DFT results

La2PbTiO6 (space group No. 146), substitutional N impurity at the O site (site 1 of 2), 1 in every 24 substituted; PBEsol; a 5.898 Å; lattice parameter c 14.90 Å; mean shortest interatomic distance from the doping site 2.000 Å; per-atom volume change ΔV/V0 -1.548 %
ZrWN (space group No. 129), neutral vacant N site, relative to the pure elements, supercell of 24 atoms; PBEsol; energy of formation 0.25 eV
Ca3LaAl8 (space group No. 160), neutral vacant Al site (site 4 of 4), 48 atoms per supercell; r2SCAN; average displacement of first-nearest-neighbor atoms away from the defect site 0.042 Å; displacement d_max of the most displaced host atom 0.072 Å
PbSnSe2 (space group No. 166), (11-20) face, 8.5 Å thick film; HISS; computed Eg (direct) 1.505 eV
ordered RbBe4As2.5P0.5 (space group No. 10); HLE17; direction-averaged hole mass mh (harmonic mean) 0.378 m_e
SrNiSi2 (space group R-3m); AM05; electronic DOS in a window of about ±0.4 eV centered on the Fermi energy 0.377 states/eV per atom
Ca2AgCu4As3 (space group No. 115), neutral Cu-on-As antisite (4-fold site), 30 atoms per supercell; r2SCAN; electronic DOS in a window of about ±0.4 eV centered on the Fermi energy 0.279 states/eV per atom
ZnNi2Se4 (space group No. 141), neutral Zn interstitial, relative to the pure elements, supercell of 28 atoms; PBEsol (remark: doubtful: a label or description may not fit the structure that was computed); energy of formation 0.17 eV
TiIrGe (space group No. 62); PBEsol; atomic volume 15.0 Å^3/atom
ordered In0.4Ga0.4Al0.2N (space group No. 5), (100) face, 11.1 Å thick film; r2SCAN; ionization potential 4.30 eV
Ba2Al3 (space group No. 2); r²SCAN+SOC; electronic DOS in a window of about ±0.4 eV centered on the Fermi energy 0.553 states/eV per atom
Pd8Zn2As (space group No. 71), (001) face, 6.6 Å thick film; r2SCAN; electronic DOS in a window of about ±0.2 eV centered on the Fermi energy 0.545 states/eV per atom
MgAg3 (space group P63/mmc), (0001) surface, 4.7 Å film; r²SCAN+SOC; computed band gap 0.00 eV
Mg2TeSO8 (space group No. 115); HSE06 (remark: doubtful: it includes the strain energy of another functional's geometry); mixing enthalpy with respect to F-43m MgSO4 and F-43m MgTeO4 14.86 meV atom⁻¹
Zr4CuN2 (space group No. 11), neutral vacant Zr site (4-fold site), relative to the pure elements, supercell of 28 atoms; SevenNet-0 (machine-learned potential); energy of formation 3.28 eV
Ba6NO3F2 (space group No. 12), (010) face, 11.7 Å thick film; r2SCAN; electronic DOS in a window of about ±0.2 eV centered on the Fermi energy 0.316 states/eV per atom
TaNb4Ga3 (space group No. 140), (101) face, 9.1 Å thick film; r2SCAN; average nearest-neighbor distance 2.664 Å; z_max − z_min of the slab's atomic positions 7.551 Å; shortest interatomic distance 2.556 Å
Sc5Si3 (space group No. 193), substitutional Cu impurity at the Si site, 1 in every 12 substituted; r2SCAN; electronic DOS in a window of about ±0.4 eV centered on the Fermi energy 0.683 states/eV per atom
In3Te4 (space group No. 166), substitutional Rh impurity at the In site (site 2 of 2), 1 in every 12 substituted; PET-MAD-S 1.6 (machine-learned potential) (remark: doubtful: it includes the strain energy of another functional's geometry); substitutional energy 0.37 eV
BeCdSe2 (space group No. 122), neutral vacant Cd site, relative to the pure elements, supercell of 32 atoms; HSE06 (remark: doubtful: it includes the strain energy of another functional's geometry); energy of formation 3.52 eV
Mn3Fe3Co2Ni4 (space group No. 99); AM05; electronic DOS in a window of about ±0.4 eV centered on the Fermi energy 1.251 states/eV per atom; spin polarization near the Fermi level 10.61 %; largest atomic spin magnetic moment 2.484 μ_B
Ni2HfGe2 (space group No. 129), neutral vacant Ni site (5-fold site), relative to the pure elements, supercell of 40 atoms; PBEsol; energy of formation 1.20 eV
Al3Ga3N5P (space group No. 1); vdW-DF-cx (remark: doubtful: it includes the strain energy of another functional's geometry); mixing enthalpy with respect to R3 Al6N5P and R3 Ga6N5P -3.582 meV atom⁻¹
AgAlSnSe4 (space group No. 74), substitutional P impurity at the Se site (next to 1 Ag, 2 Al and 1 Sn), 1 in every 16 substituted; BEEF-vdW; substitutional energy 1.56 eV
LiSrP (space group No. 187), (11-20) face, 10.6 Å thick film; TASK; ionization potential 2.70 eV
ordered AlP0.2Sb0.2As0.6 (space group No. 8); PBEsol; bulk modulus K 70 GPa
Ti4BN2 (space group Cmcm), C substituting for N, 1 in 12; HSE03; electronic DOS in a window of about ±0.4 eV centered on the Fermi energy 0.350 states/eV per atom
CoAsO4 (space group No. 12), free-standing 2D crystal, 4-layer-thick film; r²SCAN+D3(BJ); EA 5.76 eV
Y2Sb (space group No. 129), (100) face, 8.8 Å thick film; HSE06; work function Φ 3.23 eV
Ag2Cu3Al8 (space group No. 65), (110) face, 20.5 Å thick film; r2SCAN; average nearest-neighbor distance 2.509 Å; z_max − z_min of the slab's atomic positions 18.82 Å; shortest interatomic distance 2.433 Å
Y2PtPd3In2 (space group No. 156); N12; electronic DOS in a window of about ±0.4 eV centered on the Fermi energy 0.558 states/eV per atom
TiIrAu (space group No. 12), (100) face, 17.4 Å thick film; r2SCAN; electronic DOS in a window of about ±0.2 eV centered on the Fermi energy 0.728 states/eV per atom